formula, symmetry, method, bulk modulus [GPa]
Mg4STe3, P3m1, GGA-PBEsol, 39